Simulation summary

| crystal | symmetry | functional | result |
|---|---|---|---|
| tetragonal LiAgPdCl6 (lithium silver palladium chloride) | P42nm, tetragonal | DFT (r2SCAN) | computed band gap 0.5 eV |
| tetragonal MgTl2SiS4 | I-42m, tetragonal | r2SCAN shifted to the HSE06 gap | refractive index at 589 nm (across c) 2.81; refractive index at 589 nm (along c) 2.95 |
| orthorhombic Sr2Zn3Ga intermetallic | Fmmm, orthorhombic | DFT (r2SCAN) | permittivity at 633 nm (ε1) -13; permittivity at 633 nm (ε2) 7.3 |
| monoclinic C6H4N10S2Zn | C2/c, monoclinic | r2SCAN+rVV10 | elastic constant (C44) 3.8 GPa; elastic constant (C55) 2.5 GPa; elastic constant (C66) 11.2 GPa; elastic constant (C15) 3.3 GPa; elastic constant (C25) 1.4 GPa; elastic constant (C35) -4.1 GPa |
| monoclinic SrZn3Ge2 (strontium zinc germanide) | C2/m, monoclinic | DFT (r2SCAN) | plasma frequency 2.95 eV; rms Fermi velocity 6.14 ×10⁵ m/s; resistivity times mean free path 37.8 ×10⁻¹⁶ Ω m²; lowest plasma frequency 1.91 eV; highest plasma frequency 3.70 eV; resistivity times mean free path along best axis 26.0 ×10⁻¹⁶ Ω m² |
| monoclinic SrPb2CdCl8 (strontium lead cadmium chloride) | P2/m, monoclinic | r2SCAN+rVV10 | mean electron effective mass 1.30 m_e |
| cubic Ti6PdZn intermetallic | Pm-3, cubic | DFT (r2SCAN) | nearest neighbours (Ti–Ti) 2.50 Å; nearest neighbours (Ti–Zn) 2.82 Å; nearest neighbours (Ti–Pd) 2.83 Å |
| HfFeAl2 | Pnma | DFT (r2SCAN) | electrons per atom (filled shells, Hf 5d) 3.1; band centre from the Fermi level (filled shells, Hf 5d) -2.29 eV; electrons per atom (filled shells, Fe 3d) 6.9; band centre from the Fermi level (filled shells, Fe 3d) -2.13 eV; electrons per atom (filled shells, Al 3p) 2.3; band centre from the Fermi level (filled shells, Al 3p) -3.37 eV |
| tetragonal MnPd9Sn2 intermetallic | P4/mmm, tetragonal | DFT (r2SCAN) | electrons per atom (filled shells, Mn 3d) 5.4; band centre from the Fermi level (filled shells, Mn 3d) -2.88 eV; electrons per atom (filled shells, Pd 4d) 9.4; band centre from the Fermi level (filled shells, Pd 4d) -2.67 eV; electrons per atom (filled shells, Sn 5s) 1.4; band centre from the Fermi level (filled shells, Sn 5s) -7.61 eV |
| monoclinic RbAuSe3 (rubidium gold selenide) | C2/c, monoclinic | r2SCAN+rVV10 | energy above hull 33 meV/atom; cohesive energy 3.07 eV/atom; density 5.83 g/cm³; formation energy with spin-orbit coupling -0.512 eV/atom |
| orthorhombic Sn3Bi intermetallic | Immm, orthorhombic | r2SCAN+rVV10 | mean Bader basin volume (Sn) 27.9 Å³; mean Bader basin volume (Bi) 30.8 Å³ |
| CdGeBi2 | I-42d | r2SCAN+rVV10 | formation energy 0.2 eV/atom |